{"formula": "CaTmIn₆", "sg": "P4/mmm", "xc": "r²SCAN", "density [g/cm³]": 7.55, "energy above competing phases [meV/atom]": 19, "states at Fermi level [per eV per atom]": 0.48}
{"formula": "L12 LuAl3", "sg": "Pm-3m", "case": "(221) surface", "xc": "r²SCAN", "surface energy [J/m²]": 1.41}
{"formula": "(101̄) AgGe₃Te₄ surface", "sg": "Pm", "xc": "RPBE", "remark": "relaxed again to a c axis 8% longer than its try's", "adsorption energy of CO by RPBE [eV]": -0.01}
{"formula": "(110) Cu15Si4-type Li₁₅Ge₄ surface", "xc": "r²SCAN", "adsorption energy of whole H2O in r2SCAN [eV]": -1.13}